Simulation summary

hybrid DFT (HSE06) run on m-HfO2, Cu dopant on a Hf site (CuHf), charge -1, spin 1, about C1 symmetry, nucleus: Hf with 7 O at 2.03 to 2.26 Å, 3.79 Å from the atom with the most spin (remark: hardly checked against measurements for such a metal; the ground state is unsure; the isotropic part lacks core polarization) finished: ¹⁷⁷Hf principal hyperfine coupling constant (smallest in magnitude) = 12.1 MHz, ¹⁷⁷Hf principal hyperfine coupling constant (middle by magnitude) = 12.4 MHz, ¹⁷⁷Hf principal hyperfine coupling constant (largest in magnitude) = 16.3 MHz
hybrid DFT (HSE06) run on ordered Hf0.5Zr0.5O2 (space group Pc, No. 7), F dopant on an O site (FO), polar orthorhombic phase, Hf and Zr in alternate (001) planes, charge 0, spin 1/2, on the O site with 1 Hf and 2 Zr at a mean 2.11 Å, about C1 symmetry, nucleus: Hf with 7 O at 2.04 to 2.27 Å, 3.49 Å from the atom with the most spin (remark: hardly checked against measurements for such a metal; the isotropic part lacks core polarization) finished: ¹⁷⁷Hf principal hyperfine coupling constant (smallest in magnitude) = 6.40 MHz, ¹⁷⁷Hf principal hyperfine coupling constant (middle by magnitude) = 7.19 MHz, ¹⁷⁷Hf principal hyperfine coupling constant (largest in magnitude) = 7.74 MHz